First-principles data

TaNbVC2 [R3m], +0.75% uniaxial strain along [0001]; PBE; computed band-gap energy: 0.00 eV